Simulation summary

Calculations on ZrTcO4 (space group I41md) with r²SCAN yield a net magnetic moment of 0.00 μB/atom.

Calculations on InIrO (space group P-1) with r²SCAN (remark: the magnetic order is undecided) yield a net magnetic moment of 0.02 μB/atom.